| compound | symmetry | case | functional | result |
|---|---|---|---|---|
| α-Ta₂C | - | - | rev-vdW-DF2 | density of states N(E) averaged over approximately EF ± 0.4 eV 0.276 states/eV per atom |
| CrHfCN | P3m1, #156 | neutral Va(Cr) center (site 3 of 3), 48-atom supercell | MS-PBEl | density of states N(E) averaged over approximately EF ± 0.4 eV 0.237 states/eV per atom; spin polarization near the Fermi level 62.88 %; net spin magnetic moment per cell 27.45 μ_B; largest single-site spin moment (m_max) 2.743 μ_B |
| delafossite PdCoO2 | R-3m | Mo substituting for Co, 1 in 7 | LDA | density of states N(E) averaged over approximately EF ± 0.4 eV 0.532 states/eV per atom; spin polarization near the Fermi level 8.04 %; net spin magnetic moment per cell 1.25 μ_B; largest single-site spin moment (m_max) 0.757 μ_B |
| B20 PdAl | - | Li(Pd) center, 1/16 substitution | LDA | density of states N(E) averaged over approximately EF ± 0.4 eV 0.235 states/eV per atom |
| niobium telluride Nb₅Te₄ | I4/m, #87 | - | r2SCAN+SOC | density of states N(E) averaged over approximately EF ± 0.4 eV 0.601 states/eV per atom |
| ScZrNi4Al2 | P-6m2 | Ga substituting for Al, 25% Ga | LDA (VWN) | density of states N(E) averaged over approximately EF ± 0.4 eV 0.647 states/eV per atom |
| In₄N₃As | Cm, #8 | Ge(In) center (next to 4 N), 1/16 substitution | r2SCAN+SOC | density of states N(E) averaged over approximately EF ± 0.4 eV 0.082 states/eV per atom |
| Ta₂CN | P6̄m2, #187 | neutral Bᵢ center, 32-atom supercell | revTPSS | density of states N(E) averaged over approximately EF ± 0.4 eV 0.389 states/eV per atom |
| Pt4CuAl7 | R3m | neutral Pt vacancy (site 3 of 4), 48-atom cell | AM05 | density of states N(E) averaged over approximately EF ± 0.4 eV 0.382 states/eV per atom |
| La-Pt-Sn compound LaPt₃Sn | P4mm, #99 | - | mBEEF | density of states N(E) averaged over approximately EF ± 0.4 eV 0.399 states/eV per atom |
| Ni3N | P6322 | - | vdW-DF-cx | density of states N(E) averaged over approximately EF ± 0.4 eV 0.735 states/eV per atom |
| Bi2Te3-type In₂Te₃ | - | Zr(In) center, 1/14 substitution | r2SCAN+D3(BJ) | density of states N(E) averaged over approximately EF ± 0.4 eV 0.241 states/eV per atom |
| CdO | Fm-3m | Br substituting for O, 1 in 16 | r2SCAN+D3(BJ) | density of states N(E) averaged over approximately EF ± 0.4 eV 0.038 states/eV per atom |
| Ti₄AuC₂Sb | P6̄m2, #187 | - | PBEsol | density of states N(E) averaged over approximately EF ± 0.4 eV 0.646 states/eV per atom |
| Pt₄Se₇Te | P3m1, #156 | Cl(Se) center (site 1 of 7), 1/21 substitution | rev-vdW-DF2 | density of states N(E) averaged over approximately EF ± 0.4 eV 0.359 states/eV per atom |
| Rh-Cu-Zn compound RhCu₂Zn₅ | C2/m, #12 | neutral Zn(Rh) center, 32-atom supercell | LDA | density of states N(E) averaged over approximately EF ± 0.4 eV 0.281 states/eV per atom |